{"formula": "bare monoclinic HfO2(001)", "case": "ordered monolayer of the thiol C4H10S (R-SH → RS* + H*, R = butyl, H* on a surface anion), 2.53 molecules per nm², 2 per cell", "xc": "optB88-vdW on rev-vdW-DF2 geometries", "remark": "this kind of calculation missed its lab check; such changes were mostly too negative", "change in work function on coating (the step in the vacuum level, with no band bending) [eV]": -1.03}
{"formula": "CHCHCC* on Al-terminated Al3Ta(110)", "xc": "RPBE//rev-vdW-DF2", "remark": "the same calculation in rev-vdW-DF2 missed its lab check", "formation energy (against CH4(g) and H2(g)) [eV]": 6.59}
{"formula": "polar orthorhombic (Pca21) Hf0.25Zr0.75O2 with Ce on 6.25% of the cation sites", "case": "stress-free, one quasi-random Zr23Hf7Ce2O64 cell", "xc": "r²SCAN+rVV10", "volume per cation site [Å³]": 34.19, "mean polar displacement of the anions from their fluorite sites [Å]": 0.281}
{"formula": "amorphous ternary oxide containing gallium and zinc in a mole ratio of 5 to 1", "case": "Ga atom (neighbours O at 1.82, 1.85 and 1.86 Å; H at 1.60 Å; nearest metal Zn at 3.10 Å; 1.6 Å from the defect) at an O vacancy holding one H (charge +1; as H on metal; the missing O was bonded to 2 Ga and 2 Zn; nearest metals Ga at 1.9 Å, Zn at 2.0 Å, Zn at 2.3 Å, Ga at 2.4 Å and Ga at 3.2 Å)", "xc": "LAK on r²SCAN geometries", "remark": "such values missed their lab check; a learned potential made the glass", "quadrupole coupling C_Q of ⁷¹Ga [MHz]": -17.2, "field-gradient asymmetry η": 0.69}
{"formula": "diamond cubic Si", "sg": "Fd-3m", "case": "interstitial Ru, charge +1, spin 1/2, about D2d symmetry, nucleus: Si with 4 Si at 2.35 Å, 5.95 Å from the atom with the most spin, mean of 4 alike", "xc": "HSE06", "net spin on the atom (in its Voronoi cell) [electrons]": 0.005, "net p spin on the atom (in its PAW sphere) [electrons]": 0.002}
{"formula": "porous organosilicate glass (SiCOH) with two methyl groups to three Si (modelled as Si27C18O45H54)", "case": "reaction Si-O + HF → Si-F + H-O of one molecule with one Si-O bond, at the bond with the lowest transition state found", "xc": "r²SCAN on r²SCAN+rVV10 geometries", "remark": "barely checked against measurements; the glass is a bond-switching model; probably about 0.2 eV too low, to judge by coupled cluster on molecules", "activation barrier (from the molecule's lowest state beside the bond) [eV]": 1.12}
{"formula": "Al at the symmetric Σ9 (221)[1-10] tilt GB in Cu (fcc)", "case": "substituting for Cu, 2.61 solute atoms per nm²", "xc": "LAK + Landauer transport", "remark": "the same calculation in r2SCAN missed its lab check on pure metals' clean boundaries; the solute hardly binds there; the solute's site lies off the boundary plane; may not be converged", "specific resistance added to the clean boundary's [fΩ m²]": 0.030, "specific resistance [fΩ m²]": 0.285, "mean electron reflection probability [%]": 24.5, "Landauer conductance per area [×10¹⁵ S/m²]": 0.8592}
{"formula": "gaseous 1,3,5-C6H3F3", "case": "name: 1,3,5-trifluorobenzene", "xc": "r²SCAN-D4//ωB97X-D3(BJ)", "remark": "not checked against measurements; the ion is at best metastable", "anion vertical detachment energy [eV]": 0.56}
{"formula": "wurtzite AlN with B on 6.25% of the cation sites", "case": "stress-free, one quasi-random Al45B3N48 cell", "xc": "PBEsol", "longitudinal sound speed along c at open circuit [km/s]": 10.96}
{"formula": "Sc-doped wurtzite GaN with Sc on 25% of cation sites, confined to alternate (0001) planes", "case": "stress-free, Ga36Sc12N48 cell", "xc": "r²SCAN+rVV10", "density [g/cm³]": 5.352, "effective polar phonon frequency (perpendicular to c) [cm-1]": 541, "effective polar phonon frequency (along c) [cm-1]": 499}
{"formula": "gas-phase dissociative ionization e⁻ + SeMeCl → SeMe⁺ + Cl + 2 e⁻", "xc": "B2GP-PLYP-D3(BJ)//ωB97X-D3(BJ)", "remark": "not checked against measurements", "thermochemical threshold energy at 0 K [eV]": 11.35}
{"formula": "amorphous ternary oxide containing indium and zinc in a mole ratio of 1 to 1", "case": "In atom (neighbours O at 2.06, 2.10, 2.11, 2.14 and 2.17 Å; nearest metal Zn at 3.03 Å; 2.34 Å from the defect) at an O vacancy (charge +2; the missing O was bonded to 4 In; nearest metals In at 2.3 Å, In at 2.3 Å, In at 2.3 Å, In at 2.5 Å and In at 3.3 Å)", "xc": "r2SCAN", "remark": "such values missed their lab check, which had only other elements; a learned potential made the glass; the structure isn't a minimum in HSE06; includes a lasting rearrangement of the glass", "quadrupole coupling C_Q of ¹¹⁵In [MHz]": 209, "field-gradient asymmetry η": 0.42}
{"formula": "a vacancy of N at the 180° domain wall on (11-20) in wurtzite AlN", "case": "the armchair inversion boundary, charge +3, one defect per 107 Å² of wall, wall moving held flat", "xc": "HSE06 on r²SCAN+rVV10 geometries", "remark": "not checked against measurements; uncorrected for its images' field, which can attract the wall", "barrier for the wall to step through the defect (easier direction) [eV]": 1.642, "barrier for the wall to step through the defect (harder direction) [eV]": 1.643, "highest overall climb for the wall to pass the defect (easier direction) [eV]": 2.437, "highest overall climb for the wall to pass the defect (harder direction) [eV]": 2.642}
{"formula": "amorphous Al2O3 with 7.2 OH per nm²", "case": "reaction [C5H7O2]* + Mo(NtBu)2(NMe2)2 → NMe2* + [C5H7O2]Mo(NtBu)2(NMe2) (Mo(NtBu)2(NMe2)2 = bis(tert-butylimido)bis(dimethylamido)molybdenum) at a full inhibitor layer of acetylacetone (enol) (bound by Hacac + OH* → C5H7O2* + H2O; 3.6 per nm²), 1.11 nm² cell, gas at 10 Pa", "xc": "transition-state theory on rev-vdW-DF2//r²SCAN+rVV10", "remark": "not checked against measurements; a lower path may exist; crowded by its periodic images; from a constrained structure, not a true saddle; one patch of a glass that a learned potential made; the final products' energy is unknown; the slab has a lower form; with estimated vibrations", "log10 of the net rate per site in s⁻¹, ignoring competing reactions (150 °C)": -73.6, "log10 of the net rate per site in s⁻¹, ignoring competing reactions (250 °C)": -60.7, "log10 of the net rate per site in s⁻¹, ignoring competing reactions (350 °C)": -51.8}
{"formula": "SiHMe3 adsorbed on bare Ti(0001)", "case": "coverage 0.84 per nm², intact", "xc": "rev-vdW-DF2", "remark": "the same calculation in r2SCAN+rVV10 missed its lab check; the program warned about an electronic state; at best metastable, as a reacted form is lower in r2SCAN+rVV10", "adsorption energy (negative if bound) [eV]": -0.96}
{"formula": "amorphous InGaZnO4", "case": "96 O atoms, defect-free, quenched sample 6", "xc": "r2SCAN", "remark": "not checked against measurements; a learned potential made the glass", "mean initial-state O 1s binding-energy shift (of the 4 bonded to 2 Ga and 1 Zn, relative to the mean of all) [eV]": -0.11, "mean initial-state O 1s binding-energy shift (of the 5 bonded to 2 Ga and 2 Zn, relative to the mean of all) [eV]": 0.00, "mean initial-state O 1s binding-energy shift (of the 3 bonded to 1 Ga and 2 Zn, relative to the mean of all) [eV]": -0.29, "mean initial-state O 1s binding-energy shift (of the 3 bonded to 1 Ga and 3 Zn, relative to the mean of all) [eV]": 0.53, "mean initial-state O 1s binding-energy shift (of the 6 bonded to 2 In and 1 Ga, relative to the mean of all) [eV]": -0.30, "mean initial-state O 1s binding-energy shift (of the 5 bonded to 2 In and 2 Ga, relative to the mean of all) [eV]": -0.01}
{"formula": "Si0.5Ge0.5(100)-(2×1):H (one H per dimer atom)", "case": "etch step (*Si)GeH3 + *Si-H → *Si + *Si + GeH4(g) (GeH4 leaving, with a neighbour's H; once the site has reacted with 2 H2), at the Ge that starts bonded to H at 1.53, H at 1.53, H at 1.54 and Si at 2.39 Å, whose 2.39 Å bond breaks, 1.22 nm² cell", "xc": "RPBE//r²SCAN+rVV10", "remark": "r2SCAN+rVV10 missed its lab check on barriers; one random arrangement of the alloy", "activation barrier [eV]": 1.88}
{"formula": "amorphous In-Ga-Zn oxide (In:Ga:Zn = 5:1:3)", "case": "In atom (bonded to 5 O; to 6 O without the defect; 2.60 Å from the defect) at an O vacancy (charge +2; the missing O was bonded to 3 In and 1 Zn; nearest metals In at 2.3 Å, In at 2.3 Å, Zn at 2.6 Å, In at 2.6 Å and In at 3.7 Å)", "xc": "r2SCAN", "remark": "such values missed their lab check, which had only other elements; a learned potential made the glass", "quadrupole coupling C_Q of ¹¹⁵In [MHz]": 197, "field-gradient asymmetry η": 0.58}
{"formula": "CO2 adsorbed on the clean Mo(110) surface", "case": "coverage 0.89 per nm², intact", "xc": "rev-vdW-DF2", "remark": "the same calculation in r2SCAN+rVV10 missed its lab check; at best metastable, as a reacted form is lower in r2SCAN+rVV10", "adsorption energy (negative if bound) [eV]": -1.56}
{"formula": "NMe3 adsorbed on bare C54-TiSi2(001)", "case": "coverage 0.64 per nm², intact", "xc": "rev-vdW-DF2", "remark": "not checked against measurements; the thin slab distorts; the surface is metastable, as it has a lower form", "adsorption energy (negative if bound) [eV]": -1.23}
{"formula": "Cu native-oxide surrogate, Cu2O(100) with 5.6 bridging OH per square nanometer", "case": "tricarbonyl(trimethylenemethane)ruthenium adsorbed on a full inhibitor layer of butanethiol (bound by BuSH + OH* → C4H9S* + H2O; 5.6 per nm²), 1.43 nm² cell, gas at 10 Pa", "xc": "transition-state theory on rev-vdW-DF2//r²SCAN+rVV10", "remark": "not checked against measurements; with estimated vibrations", "log10 of the equilibrium fractional coverage by the intact molecule, ignoring reactions (250 °C)": -11.4}
{"formula": "rutile SnO2", "sg": "P42/mnm", "case": "Os on Sn's site, charge +2", "xc": "r2SCAN", "Bader charge of O (mean over 2 atoms 1.9 Å from the defect's centre) [e]": -1.05, "Bader charge of O (mean over 4 atoms 2.0 Å from the defect's centre) [e]": -1.09, "Bader charge of Sn (mean over 2 atoms 3.2 Å from the defect's centre) [e]": 2.56, "Bader charge of O (mean over 4 atoms 3.6 Å from the defect's centre) [e]": -1.27, "Bader charge of Sn (mean over 3 atoms 3.7 Å from the defect's centre) [e]": 2.57, "Bader charge of Sn (one atom 3.8 Å from the defect's centre) [e]": 2.57}
{"formula": "gas-phase reaction SiH3(OEt) → SiH4 + MeCHO", "xc": "transition-state theory on ωB97M-V//PBE0-D3(BJ)", "remark": "not checked against measurements", "log10 of the high-pressure rate constant in s⁻¹ (200 °C)": -19.2, "log10 of the high-pressure rate constant in s⁻¹ (300 °C)": -13.5, "log10 of the high-pressure rate constant in s⁻¹ (400 °C)": -9.5}
{"formula": "reaction PH2Br(g) + e⁻ → PHBr(g) + H⁻(g)", "xc": "ωB97M-V//ωB97X-D3(BJ)", "remark": "not checked against measurements", "thermochemical threshold energy at 0 K [eV]": 2.52}